First-principles data

| Crystal | Case | Theory | Remark | Result |
|---|---|---|---|---|
| dissociation of adsorbed CH3CH2I into adsorbed CH2CH2I and H on Ir(111) at an EtCp precoverage of 1.9 nm⁻² | 1.61 nm² cell | harmonic transition-state theory on RPBE//rev-vdW-DF2 | any barrier to entering the layer is left out; further bonds break past the saddle | log10 of the reactive uptake coefficient at 300 °C, excluding site blocking by the layer -6.6 |
| β-Si3N4(0001) with 6.0 NH2 and 6.0 NH per nm² | reaction N-SiH2(NEt2)* + NH3 + NH3 → N-SiH2(NH2)* + HNEt2 + NH3 (co-reactant's ligand exchange; following N-H* + SiH2(NEt2)2 → N-SiH2(NEt2)* + HNEt2; the grafted Si is bonded to one NH of the surface), 1.50 nm² cell | HSE06-D3(BJ)//r2SCAN+rVV10 with a CCSD(T) cluster correction | not checked against measurements | pre-reaction co-adsorption energy of both molecules, negative if bound -0.66 eV; reaction energy from separated reactants to separated products 0.17 eV; energy of reaction with all products still adsorbed, relative to the isolated reactants -0.57 eV; ΔE_des of both gas products 0.75 eV |